Simulation summary

r²SCAN with HSE06's shift run on amorphous Si30B25Ca25Al20 oxide (remark: a learned potential made the glass) finished: calculated Eg (Tauc) = 6.74 eV, optical constant n at 633 nm = 1.582
r²SCAN+rVV10 run on As₅Te₅₉S₃₆ glass (at.%) (remark: a learned potential made the glass) finished: density (d) = 4.738 g/cm3, E-modulus = 17.9 GPa, mean coordination number ⟨r⟩ = 2.22, average bond length = 2.583 Å, formation energy = 0.118 eV/atom
r2SCAN meta-GGA run on non-crystalline Fe₆₀Ni₁₅P₂₅ (at.%) (remark: a learned potential made the glass) finished: density (d) = 7.140 g/cm3, mean coordination number ⟨r⟩ = 12.0, average bond length = 2.535 Å, formation energy = -0.180 eV/atom
r2SCAN meta-GGA run on amorphous Si56Al32Zr12 oxide (remark: a learned potential made the glass) finished: dielectric constant κ (static) = 6.03
r2SCAN meta-GGA run on non-crystalline W₄₀Ni₂₅B₁₀P₂₅ (at.%) (remark: a learned potential made the glass) finished: density (d) = 12.24 g/cm3, mean coordination number ⟨r⟩ = 10.7, average bond length = 2.586 Å, formation energy = -0.0831 eV/atom
r2SCAN meta-GGA run on (Al₂O₃)₀.₂₉₅(SiO₂)₀.₅₄₅(Ta₂O₅)₀.₀₈₇(Y₂O₃)₀.₀₇₃ glass (remark: a learned potential made the glass) finished: formation energy = -3.08 eV/atom
r²SCAN+rVV10 run on Ge₂₅Te₃₆Se₃₉ glass (at.%) (remark: a learned potential made the glass) finished: density (d) = 4.828 g/cm3, E-modulus = 18.2 GPa, mean coordination number ⟨r⟩ = 2.52, average bond length = 2.514 Å, formation energy = -0.0772 eV/atom
r2SCAN meta-GGA run on (ZnO)₀.₇₀₈(WO₃)₀.₂₀₅(GeO₂)₀.₀₆₂(Ga₂O₃)₀.₀₂₆ glass (remark: a learned potential made the glass) finished: dielectric constant κ (static) = 13.9
r2SCAN meta-GGA run on (SiO₂)₀.₄₇₃(Al₂O₃)₀.₁₉₁(Y₂O₃)₀.₁₈₃(B₂O₃)₀.₁₅₃ glass (remark: a learned potential made the glass) finished: dielectric constant κ (static) = 7.81
r²SCAN with HSE06's shift run on Ge₃₄Te₄₄Se₂₂ glass (at.%) (remark: a learned potential made the glass; this method failed a lab check: Tauc gap, between like materials) finished: calculated Eg (Tauc) = 0.685 eV
r²SCAN with HSE06's shift run on Ge₃₅Te₂₇S₃₈ glass (at.%) (remark: a learned potential made the glass; this method failed a lab check: Tauc gap, between like materials) finished: calculated Eg (Tauc) = 0.851 eV
r²SCAN with HSE06's shift run on (ZnO)₀.₆₉(WO₃)₀.₁₉(SnO₂)₀.₁₂ glass (remark: a learned potential made the glass) finished: optical constant n at 633 nm = 2.061
r2SCAN meta-GGA run on (SiO₂)₀.₇₄₆(Al₂O₃)₀.₂₅₄ glass (remark: a learned potential made the glass) finished: calculated electronic gap counting tail states = 4.46 eV
r²SCAN+rVV10 run on ZnO-In₂O₃ glass (molar ratio 88.9:11.1) (remark: a learned potential made the glass) finished: density (d) = 5.918 g/cm3, E-modulus = 94.3 GPa, average cation coordination number = 4.39, average bond length = 2.024 Å, formation energy = -1.58 eV/atom
r2SCAN meta-GGA run on amorphous Si43N40H10O7 at 2.879 g/cm³ (remark: a learned potential made the glass) finished: dielectric constant κ (static) = 9.27
r²SCAN with HSE06's shift run on (SiO₂)₀.₆₆₇(K₂O)₀.₂(B₂O₃)₀.₀₈(P₂O₅)₀.₀₅₃ glass (remark: a learned potential made the glass) finished: calculated Eg (Tauc) = 6.55 eV, optical constant n at 633 nm = 1.469
r²SCAN with HSE06's shift run on amorphous Ge13S50Se37 (remark: a learned potential made the glass; this method failed a lab check: Tauc gap, between like materials) finished: calculated Eg (Tauc) = 1.91 eV
r²SCAN with HSE06's shift run on amorphous Ge35Sb15Se50 (remark: a learned potential made the glass; this method failed a lab check: Tauc gap, between like materials) finished: calculated Eg (Tauc) = 0.698 eV
r2SCAN meta-GGA run on amorphous Co46Fe24B18Ta12 (remark: a learned potential made the glass) finished: density (d) = 9.759 g/cm3, mean coordination number ⟨r⟩ = 12.1, average bond length = 2.488 Å, formation energy = -0.00758 eV/atom
r²SCAN+rVV10 run on Sb₃₈Se₁₂S₅₀ glass (at.%) (remark: a learned potential made the glass) finished: density (d) = 4.277 g/cm3, E-modulus = 20.6 GPa, average bond length = 2.518 Å, formation energy = -0.186 eV/atom
r2SCAN meta-GGA run on non-crystalline Zr₃₄Cu₂₂Hf₁₉Si₂₅ (at.%) (remark: a learned potential made the glass) finished: density (d) = 7.927 g/cm3, mean coordination number ⟨r⟩ = 11.8, average bond length = 2.930 Å, formation energy = -0.405 eV/atom
r2SCAN meta-GGA run on (ZnO)₀.₆₉₄(WO₃)₀.₂₀₇(In₂O₃)₀.₀₃₆(GeO₂)₀.₀₆₂ glass (remark: a learned potential made the glass) finished: dielectric constant κ (static) = 13.7
r2SCAN meta-GGA run on Si₀.₉₁La₀.₀₉O₀.₁₆N₁.₁₉ glass (remark: a learned potential made the glass) finished: dielectric constant κ (static) = 10.6
r²SCAN+rVV10 run on SiO₂–Na₂O–B₂O₃ glass (90.1 mol% SiO₂, 5.5 mol% Na₂O, 4.4 mol% B₂O₃) (remark: a learned potential made the glass) finished: density (d) = 2.234 g/cm3, E-modulus = 59.2 GPa, average cation coordination number = 4.05, average bond length = 1.713 Å, formation energy = -2.89 eV/atom